Q: What does HISS give for Sr4IrRuO8 in Cmmm (remark: doubtful: it includes the strain energy of another functional's geometry)?
A: The energy of mixing from Sr2RuO4 and Sr2IrO4 in the I4/mmm structure is -92.39 meV/atom.